When YZr$_{2}$Ru [Immm] is calculated with DFT (r2SCAN), the unscreened Drude plasma energy is 4.03 eV, the lowest principal unscreened plasma frequency is 3.94 eV, the energy of the lowest plasmon mode is 15.27 eV, the solar energy absorption of an opaque layer is 42 %, the T$_{vis}$ of a 10 nm film is 20 % and the width of the hyperbolic frequency range is 0.00 eV.

When La3Ag2Zn3 [Cmcm] is calculated with DFT (r2SCAN), the unscreened Drude plasma energy is 2.58 eV, the lowest principal unscreened plasma frequency is 2.39 eV, the energy of the lowest plasmon mode is 11.65 eV, the localised surface plasmon Q factor (−ε$_{1}$/ε$_{2}$) for 633 nm light is 0.74, the solar energy absorption of an opaque layer is 34 % and the T$_{vis}$ of a 10 nm film is 33 %.